Simulation summary

Ca4PdIn (space group C2/c), (001) surface, 11.2 Å film by HSE06 (remark: doubtful: it includes the strain energy of another functional's geometry) => surface energy 0.65 J/m2
Ni3Si4 (space group R-3m), (11-20) surface, 7.2 Å film by PBEsol => surface energy 1.89 J/m2